AgSbTe (C2/m); r2SCAN+rVV10; computed energy gap: 0.00 eV
ordered LiI$_{0.5}$Br$_{0.5}$ (P3m1); hybrid DFT (HSE06); computed energy gap: 5.17 eV
scandium disilicide (I4$_{1}$/amd); DFT (r2SCAN); computed energy gap: 0.00 eV
C$_{16}$H$_{13}$BF$_{2}$O$_{3}$ (P$\bar{1}$); hybrid DFT (HSE06); computed energy gap: 2.47 eV
Cl$_{5}$GaMn (C2/c); hybrid DFT (HSE06); computed energy gap: 4.44 eV
HfLa$_{3}$Pd$_{12}$ (P4/mmm); DFT (r2SCAN); computed energy gap: 0.00 eV
IrNbSi (Pnma); DFT (r2SCAN); computed energy gap: 0.00 eV
B$_{3}$Cd$_{4}$O$_{10}$Yb (Cm); DFT (r2SCAN); computed energy gap: 0.84 eV
Li$_{2}$NpTe$_{4}$Tl$_{2}$ (C2/m); hybrid DFT (HSE06); computed energy gap: 1.30 eV
MoO$_{2}$V (Pc); GW (G0W0@HSE06); computed energy gap: 0.00 eV
CCl$_{8}$Si$_{3}$ (P$\bar{1}$); r2SCAN+rVV10; computed energy gap: 4.96 eV
C5H4INO (Pna21); hybrid DFT (HSE06); computed energy gap: 4.29 eV
BiGeKTe$_{3}$ (P3m1); hybrid DFT (HSE06); computed energy gap: 1.41 eV
C$_{2}$Mo$_{5}$ (C2/c); DFT (r2SCAN); computed energy gap: 0.00 eV
F$_{6}$GdIn (Fm$\bar{3}$m); hybrid DFT (HSE06); computed energy gap: 7.95 eV
CaMnP2O7 (P-1); hybrid DFT (HSE06); computed energy gap: 5.80 eV
CrLiNa$_{3}$O$_{6}$Sb (C2); hybrid DFT (HSE06); computed energy gap: 4.46 eV
C$_{18}$H$_{10}$FeN$_{6}$Pd (Pnnm); hybrid DFT (HSE06); computed energy gap: 3.45 eV
CaGe$_{2}$MgO$_{6}$ (C2/c); hybrid DFT (HSE06); computed energy gap: 5.17 eV
BaRhIrSi2 (I-4m2); hybrid DFT (HSE06); computed energy gap: 0.00 eV
ordered Mg$_{0.5}$Cd$_{0.5}$Te$_{0.75}$Se$_{0.25}$ (C2); hybrid DFT (HSE06); computed energy gap: 2.32 eV
O$_{8}$PaU$_{2}$ (Pmma); hybrid DFT (HSE06); computed energy gap: 2.57 eV
RhSi$_{4}$ (P3$_{1}$21); DFT (r2SCAN); computed energy gap: 0.00 eV
AgSc$_{2}$ (Pnma); DFT (r2SCAN); computed energy gap: 0.00 eV